Simulation summary

When SiH₃Cl* → SiH₃* + Cl* on the Si-terminated NiSi₂(111) surface with 1.7 PF₃/nm² preadsorbed (1.15 nm² cell) is calculated with r2SCAN+rVV10//rev-vdW-DF2 (remark: the same calculation in rev-vdW-DF2 missed its lab check on clean surfaces' barriers; any barrier to entering the layer is left out; only an estimate, as no saddle converged), the apparent activation barrier, referenced to the gas-phase reactant is 0.15 eV. When the point defect Hᵢ in ZnSe (net spin 0 μB at charge +1 and 1 μB at charge 0) is calculated with r²SCAN (remark: a lower electronic state was found; one charge is never the lowest (negative U); such values missed their lab check), the Franck–Condon shift dFC in charge state +1, from the geometry of charge state 0 is 2.42 eV. When the etch step (*N)2Si(OH)2 + H2O(g) → (*N)Si(OH)3 + *NH (H2O breaking the Si-N back bond, with a neighbouring group of the surface as the proton's relay; once the site has reacted with 1 H2O) on a-Si₃N₄ with 4.3 NH₂/nm² and 4.3 NH/nm² (at the Si that starts bonded to O at 1.65, O at 1.66, N at 1.74 and N at 1.74 Å, whose 1.74 Å bond breaks, 1.16 nm² cell) is calculated with RPBE//r2SCAN+rVV10 (remark: not checked against measurements; one patch of a glass that a learned potential made; one site of one small amorphous model; the surface is metastable, as it has a lower form), the adsorption energy E_ads before reaction (negative = exothermic) is -0.19 eV and the ΔEr for the best of the sites examined (separated reactants to product) is -1.17 eV. When an O atom (neighbours In at 2.05 Å (which has 4 O), Ga at 2.16 Å (5 O), In at 2.19 Å (5 O), In at 2.53 Å (6 O)) in amorphous InGaO_x (In/Ga = 2/1) (defect-free, quenched sample 6, 1 eV broadening, energy scale calibrated to ZnO's measured peak) is calculated with r2SCAN with a full core hole (remark: not checked against measurements; a learned potential made the glass), the O K-edge σ_abs at peak 1 of 3 is 1.05 Mb, the cross section at the 2nd of 3 maxima in the O K-edge NEXAFS is 0.77 Mb and the oxygen K-edge X-ray absorption cross section at peak 3 of 3 is 0.59 Mb. We ran harmonic transition-state theory on rev-vdW-DF2 on the reaction AlH(CH3)2* → Al(CH3)2* + H* on Al-terminated γ-TiAl(110) precovered with 3.7 CH3CH(CH3)O per nm² (1.37 nm² cell) (remark: this method missed its lab check on clean surfaces' barriers; the layer rearranges into a higher form than its reference, and a lower one may exist; the search may have missed a lower arrangement of the layer; the barrier may be far too high, as the top wasn't joined to the reactant; no saddle, as the path falls straight to the products; further bonds break past the saddle) and found that its log10 of the reverse rate coefficient in s⁻¹ per surface site at 300 °C, for unit coverages of the reacting species is 0.1. We ran HISS on an O vacancy near the interface of amorphous La2O3 on amorphous HfO2 (5.4 Å into the amorphous HfO2 from interface 1, at a site bonded to 3 Hf) (remark: one site in one model; the glass itself may hold the carrier; the same calculation in HSE06 missed its lab check) and found that its ε(0/-2) − E_VBM, a-La₂O₃ is 4.64 eV. We ran r2SCAN ΔSCF on HSE06 geometries on a Ga atom (bonded to 1 O at 1.84 Å, 1 F at 1.87 Å and 2 As at 2.45 to 2.54 Å; bonded to the added F; 0.6 Å into the In0.5Ga0.5As from the interface) at a Ga dangling bond (backed by two As and one O) with added F (charge 0; at the interface) in a stack of Al₂O₃ on the cation-terminated (001) face of In₀.₅Ga₀.₅As (remark: atoms' shifts narrowly missed their lab check; one small model of the interface; the alloy is an ordered stand-in) and found that its EB(Ga 2p) − ⟨EB⟩(Ga 2p inside defect-free In₀.₅Ga₀.₅As) is 0.03 eV. When a near-interface Si vacancy, Hf₀.₅Zr₀.₅O₂/SiO₂ on (001) Si (7.2 Å into the Si from interface 1, the upper (001) face of Si against SiO2, at a site bonded to 4 Si) is calculated with HISS (remark: one site in one model; a nearby site is lower; a lower state of another sort isn't counted; the same calculation in HSE06 missed its lab check), the effective electron correlation energy, U_eff, of the defect in charge state +1 is 0.58 eV. We ran r²SCAN on a freestanding 1.26 nm thick membrane with (101) surface orientation, made of Ru₂Al₃ (I4/mmm, No. 139) (21 atomic layers, both faces Al-terminated and cut 0.58 Å above the next Al layer) and found that its electronic density of states at the Fermi energy, N(EF) is 0.286 states/(eV atom). We ran r²SCAN on cleavage along a (111) plane doped with Re at Ir sites in Ir (Fm3̄m, No. 225) (3.91 Re per nm² or 1 per 4 primitive cells of the plane, neutral cell, cut between atomic planes 2.22 Å apart) and found that its rigid-body separation energy E_sep at a crack opening of 0.25 Å is 0.593 J m⁻², its rigid-body separation energy E_sep at a crack opening of 0.45 Å is 1.452 J m⁻², its rigid-body separation energy E_sep at a crack opening of 0.65 Å is 2.321 J m⁻², its rigid-body separation energy E_sep at a crack opening of 0.9 Å is 3.244 J m⁻², its rigid-body separation energy E_sep at a crack opening of 1.4 Å is 4.432 J m⁻² and its rigid-body separation energy E_sep at a crack opening of 2.2 Å is 5.166 J m⁻². We ran r2SCAN+rVV10 on a near-interface dangling-bond defect on a Si atom bonded to three C atoms, in SiO₂ on the polar (0001)/(000-1) surfaces of 4H-SiC (0.8 Å into the 4H-SiC from interface 1, the Si face, (0001), of 4H-SiC against SiO2, total charge 0, reaction: Si• + H2S → Si-SH + H) (remark: one path at one site in one model; more than one step, with one saddle converged; not checked against measurements) and found that its transition-state energy, ETS, with the bare neutral dangling bond and H₂S in the gas phase as the energy zero is 1.82 eV. We ran HSE06 on r2SCAN geometries on an O atom (bonded to 1 Ga and 2 Zn; 3.92 Å from the defect) at interstitial H (charge +1; as a hydroxyl; nearest metals Ga at 2.4 Å, Zn at 2.5 Å, Zn at 2.6 Å, Ga at 2.8 Å and Ga at 3.1 Å) in amorphous Ga-Zn oxide (Ga:Zn = 2:1) (remark: such values missed their lab check; a learned potential made the glass) and found that its NQCC C_Q for ¹⁷O is 5.69 MHz.